Formula, Space group, Case, Theory, Remark, Result
wurtzite AlN with In on 16.7% of the cation sites, -, "(0001) film at +2% biaxial strain, one quasi-random Al40In8N48 cell, uniform polarization reversal through the layered hexagonal structure", DFT (LDA), the same calculation in r2SCAN+rVV10 missed its lab check; real films switch at far lower fields, "intrinsic coercive field for forward switching, from the steepest slope of the energy path 30.6 MV/cm; intrinsic coercive field from the maximum slope of the switching path, backward 30.4 MV/cm"
Σ37 (750)[001] symmetric tilt grain boundary in fcc Rh, -, -, RPBE, the same calculation in r2SCAN missed its lab check, "grain-boundary energy, γ_GB 1.344 J m⁻²"
Al(CH3)BrCl* → Al(CH3)Cl* + Br* on Al/Sc-terminated Al3Sc(111), -, -, harmonic transition-state theory on rev-vdW-DF2, this method missed its lab check on barriers, "log10(k_1/s⁻¹), forward step, T = 200 °C 11.4; log10(k_1/s⁻¹), forward step, T = 300 °C 11.5; log10(k_1/s⁻¹), forward step, T = 400 °C 11.6; base-10 logarithm of the per-site reverse rate constant in s⁻¹ at 300 °C and unit coverages 9.6; log10 of the reactive sticking coefficient at 300 °C 0.0"
amorphous HfO2 with 6.7 OH per nm², -, "reaction O-H* + MoCl5 → O-MoCl4* + HCl, 1.19 nm² cell, gas at 10 Pa", transition-state theory on ωB97M-V//r²SCAN+rVV10, r2SCAN+rVV10 missed its lab check on sticking probabilities; includes a rearrangement of the surface; one patch of a glass that a learned potential made; the saddle may be that of another motion; with estimated vibrations, "Arrhenius activation energy at 250 °C, relative to the adsorbed state 0.82 eV; base-10 logarithm of the unimolecular rate constant from the adsorbed state in s⁻¹ at 250 °C 4.1"
gaseous Hf(EtCp)(NMe2)2, -, name: bis(dimethylamido)(ethylcyclopentadienyl)hafnium, binary-encounter-Bethe (BEB) theory on Hartree-Fock orbitals with an ωB97M-V threshold, not checked against measurements; Hartree-Fock's electronic state may differ from DFT's, maximum total EI cross section 36.4 Å²; electron energy at the ionization cross section maximum 73 eV
attack of aqueous NH3 on Si(SiH3)3–H (molecular model of Si) with Si–H bond rupture, -, "3 extra explicit H2O, [etchant] = 1 M, direct route, no adduct", r²SCAN-D4/SMD//B3LYP-D4, this method missed its lab check, "reactant-complex free energy at 25 °C, referenced to the free reactants 33.1 kJ/mol; free energy of activation for step 1 (Si-H bond rupture with Si-N bond formation) relative to the separate reactants at 25 °C 157.7 kJ/mol; Gibbs free energy of the intermediate (bond cleaved, new group on the central atom) relative to the separated reactants at 25 °C 147.1 kJ/mol; G(product complex) − G(separated reactants) at 25 °C 24.8 kJ/mol"
gallium phosphide, -, "O-Zn pair (O_P–Zn_Ga), M_tot = 1 μ_B at q = -1, M_tot = 0 μ_B at q = -2", DFT (r2SCAN), one charge is never the lowest (negative U); the pair isn't bound at some charges, ΔQ (-1/-2) 8.83 amu^½ Å; maximum atomic displacement between charge states -1 and -2 0.84 angstrom
reaction Ni(tmeda)Cl* → Ni(tmeda)* + Cl* on Si-terminated NiSi2(111), -, tmeda: tetramethylethylenediamine, harmonic transition-state theory on optB88-vdW//rev-vdW-DF2, "the same calculation in rev-vdW-DF2 missed its lab check on barriers; the barrier may be far too high, as the path may not begin at the reactant's lowest pose", "log10(k_1/s⁻¹), forward step, T = 200 °C 9.2; log10(k_1/s⁻¹), forward step, T = 300 °C 10.1; log10(k_1/s⁻¹), forward step, T = 400 °C 10.7; base-10 logarithm of the per-site reverse rate constant in s⁻¹ at 300 °C and unit coverages 6.3"
gas-phase reaction CH2F2 → CHF2 + H, -, -, a collision-limit estimate on ωB97M(2)//PBE0-D3(BJ) with Lindemann falloff, not checked against measurements, "log10(k_max / s⁻¹) at 300 °C in 100 Pa N2, with k_max an upper bound on the rate constant -24.7"
second intermediate along the reaction coordinate for Si–O cleavage by HF2⁻ in water (SiO2 modeled as a Si(OSiH3)(OH)2-OH cluster), -, "3 further explicit waters, etchant at 1 mol/L, associative path; at this point: adduct", B3LYP-D4/C-PCM, -, Si-O bond distance (bond to the leaving group) 1.815 angstrom; d(Si–F) of the new bond 1.733 angstrom; ∠(new ligand–central atom–leaving group) 179 degrees
a-Si2N2O, -, "one triplet O2 molecule, at one cell's bottleneck, in a ring of 6 Si, 5 N and 1 O atoms, centred 1.85 Å from the nearest atom of the undisturbed glass, closest contact O to N 2.36 Å", r²SCAN+rVV10, "not checked against measurements; a learned potential made the glass; the search can miss sites where the gas takes an electron or reacts; for the intact gas, which may also react with the glass", "overall permeation barrier along the optimal minimum-energy path (MEP) through the glass, referenced to the isolated gas species 2.91 eV; overall diffusion barrier along the optimal minimum-energy path (MEP) through the glass, referenced to the lowest-energy site 2.45 eV; change in the permeation barrier due to zero-point motion 0.06 eV"
gas-phase ion-pair formation e⁻ + pyrimidine → C4H3N2⁺ (SMILES [c]1cncnc1) + H⁻ + e⁻, -, -, r²SCAN-D4//ωB97X-D3(BJ), not checked against measurements, minimum energy thermochemically required for the reaction at 0 K 12.83 eV
Si(100)-(2×1):H with H–Si–Si–H dimers, -, "Cl atom (in Cl5Si2; bonded to Si; one of 5 alike) of the adsorbed product of the step Si-H* + Si2Cl6 → Si-Si(SiCl3)Cl2* + HCl (SiCl3 = trichlorosilyl), adsorption density 0.85 nm⁻²", HSE06 ΔSCF on r²SCAN+rVV10 geometries, "its lab check passed, but had no case like this; the product may have lower forms", "E_B(Cl 2p3/2) (adsorbate-free surface E_vac = 0, calibrated to one experimental line) 204.91 eV"
gas-phase dissociative ionization e⁻ + Ir(C5Me5)(C2H4)2 → Ir(C5Me5)(C2H4) + C2H4⁺ + 2 e⁻, -, -, r²SCAN-D4//ωB97X-D3(BJ), not checked against measurements, minimum energy thermochemically required for the reaction at 0 K 12.26 eV
AsH(NCO) + H⁺ + 2e⁻ channel in the electron ionization of gas-phase AsH2(NCO), -, -, B2GP-PLYP-D3(BJ)//ωB97X-D3(BJ), not checked against measurements, minimum energy thermochemically required for the reaction at 0 K 16.42 eV
ZnO (P63mc) with B on 2.78% of the Zn sites (1.2×10²¹ cm⁻³), -, "periodic array of neutral dopants, at the undoped r2SCAN lattice, no spin-orbit coupling", HSE06 on r²SCAN geometries, not checked against measurements, "M_rms·V_cell for dopant scattering of electrons (q = 0.60 Å⁻¹, states 1.05 eV from E_c) 59 eV Å³"
amorphous InGaZnO_x (In/Ga/Zn molar ratio 2/1/1), -, "In atom (bonded to 6 O; 3.75 Å from the defect) at an O vacancy (charge 0; the missing O was bonded to 2 In and 2 Zn; nearest metals In at 1.3 Å, In at 1.8 Å, Zn at 2.3 Å, Zn at 2.7 Å and Ga at 3.5 Å)", DFT (r2SCAN), "such values missed their lab check, which had only other elements; a learned potential made the glass; includes a lasting rearrangement of the glass", ¹¹⁵In quadrupolar coupling constant C_Q -304 MHz; electric field gradient asymmetry parameter 0.71
Ag(110) substrate with a pseudomorphic Ru coating, -, -, r²SCAN+rVV10, this method missed its lab check on wetting; the program warned about an electronic state, formation energy per atom of monolayer 2 relative to the unstrained bulk metal 0.25 eV
amorphous InGaZnO_x (In/Ga/Zn molar ratio 1/3/2), -, "Ga atom (bonded to 4 O; 3.19 Å from the defect) at an O vacancy (charge 0; the missing O was bonded to 1 In and 3 Ga; nearest metals Ga at 1.4 Å, Ga at 1.5 Å, Ga at 2.4 Å, In at 2.4 Å and Ga at 3.2 Å)", DFT (r2SCAN), not checked against measurements; a learned potential made the glass; with the core hole its sign may differ, initial-state chemical shift of the Ga 1s binding energy from its mean in the defect-free film 0.35 eV; initial-state Ga 1s core-level shift (CLS) from the same atom's binding energy in the pristine structure 0.03 eV
AlTa2C, P63/mmc, "Co diffusion by exchange with a vacancy, replacing aluminum, with an aluminum-site vacancy as its partner", DFT (r2SCAN), -, Co magnetic moment in the lowest-energy configuration 1.85 μB; relaxation volume in the lowest-energy state -1.5 Å3; shortest Co-Ta distance in the lowest-energy state 2.82 angstrom; shortest Co-Al distance in the lowest-energy state 2.94 angstrom
iron, Im-3m, "one nitrogen atom captured by a single vacancy, FM, N–Fe CN = 5, incl. E_f(vacancy), μ_N from NH3 less the released H2", r²SCAN on rescaled RPBE geometries, not checked against measurements; this functional tends to overestimate metals' moments, solution energy E_sol excluding zero-point energy 2.37 eV; energy of solution E_sol corrected for zero-point vibrations using RPBE frequencies 1.94 eV
IGZO, P2/m, "Sn-vacancy pair (Sn_Ga–V_Ga), Ga and Zn ordered in rows, charge -1, spin 1/2, about C1 symmetry, nucleus: Sn with 5 O at 1.94 to 2.06 Å, part of the defect, 4.01 Å from the atom with the most spin", PBEsol on HSE06 geometries, this charge is never the stable one; the isotropic part lacks core polarization, Fermi contact term of the ¹¹⁹Sn hyperfine interaction 8.31 MHz; axial hyperfine parameter b(¹¹⁹Sn) in A∥ = a + 2b 0.41 MHz
Ba3Ge5, Cmcm, "r2SCAN-relaxed structure, b < a < c", r²SCAN + spin-orbit coupling + Boltzmann transport with a constant relaxation time, the same calculation in r2SCAN missed its lab check on Hall coefficients for a constant mean free path; a component's sign depends on the scattering that is assumed, ordinary Hall effect (OHE) coefficient in a weak a-axis magnetic field at 295 K (negative for electrons) 10.5 ×10⁻¹⁰ m³/C; ordinary low-field Hall coefficient R_H for B ∥ b at 295 K (negative for electrons) 8.43 ×10⁻¹⁰ m³/C; ordinary weak-field Hall coefficient at 295 K with the field along the c axis (negative for electron-like carriers) 0.660 ×10⁻¹⁰ m³/C; direction-averaged ordinary low-field Hall coefficient R_H at 295 K (negative for electrons) 6.52 ×10⁻¹⁰ m³/C
"tin-doped ZrO2 in the polar Pca2_1 phase, Sn on 25% of cation sites", -, "zero external stress, single Zr24Sn8O64 SQS cell, lowest-lying free (unconstrained) switching path found, 32-f.u. cell", HSE06 on r²SCAN+rVV10 geometries, -, calculated band gap (at the transition state) 5.40 eV